Calculated properties

KAs2 in C2/m, no. 12, (010) surface plane, 10.9 Å film | r2SCAN+D3(BJ)-ATM | computed bandgap energy 0.32 eV
HfZrS3Se in C2/m, no. 12, 2D sheet, 2 layers | HSE06+D3 | computed bandgap energy 1.54 eV
BaSrGa4Te8 in C222 | LDA | computed bandgap energy 0.48 eV
Cr8Ru in I4/mmm, no. 139, (110) surface plane, 18.1 Å film | HSE06 | computed bandgap energy 0.00 eV
Zr2O2TeS in Imma | rev-vdW-DF2 | computed bandgap energy 0.98 eV
CaIrCoSi2 in I-4m2, no. 119, (100) surface plane, 4.0 Å film | HSE06 | computed bandgap energy 0.00 eV
Hf5NbRu4 in P4/mmm, no. 123 | GAM | computed bandgap energy 0.00 eV
KInGe2O6 in C2/c, no. 15, (001) surface plane, 5.4 Å film | HISS | computed bandgap energy 3.41 eV
GaGeSb in R-3m, no. 166, (10-11) surface plane, 14.5 Å film | r2SCAN+D3(BJ)+SOC | computed bandgap energy 0.00 eV
Zr6Fe7 in R-3m, no. 166, (10-11) surface plane, 4.2 Å film | r2SCAN | computed bandgap energy 0.00 eV
neptunium(II) oxide in Fm-3m, no. 225 | LDA+U (remark: doubtful) | computed bandgap energy 0.00 eV
CuGe2P3 in Cc, no. 9, (010) surface plane, 11.3 Å film | HSEsol | computed bandgap energy 0.32 eV; vs measured: bulk CuGe2P3 (phase not stated): band gap 0.9 eV (298 K)
Sc5As4S in I4/m, no. 87, (100) surface plane, 8.5 Å film | HSE06 | computed bandgap energy 0.00 eV
V3Ru in Fm-3m, no. 225 | HSE06 | computed bandgap energy 0.00 eV
Hf2CoSb in P21/m | HSE06 | computed bandgap energy 0.00 eV
Zn2Al3GaSe8 in R-3m | HSE06 | computed bandgap energy 1.61 eV
InAlGaNAs2 in P1, no. 1 | mBEEF | computed bandgap energy 0.00 eV
Nb4AgSnC2 in P-6m2, (11-20) surface, 6.3 Å film | HISS | computed bandgap energy 0.00 eV
Ta5Ga3, (100) surface slab, about 10 Å thick, with Al for the outermost Ga | PBEsol | computed bandgap energy 0.00 eV
BaAg2HfSe4 in I222, no. 23, (001) surface plane, 8.5 Å film | HSE06 | computed bandgap energy 2.50 eV
Cu2O3 in Fdd2, (110) surface, 7.5 Å film | mBEEF | computed bandgap energy 0.00 eV
Hf2SnSSe5 in Cm, no. 8 | r2SCAN+D3(BJ) | computed bandgap energy 0.32 eV
SrCa2Pd2 in P4/mbm, no. 127 | HSE06 | computed bandgap energy 0.00 eV
BaTiPt in P4/nmm, (101) surface, 11.6 Å film | HSE06 | computed bandgap energy 0.00 eV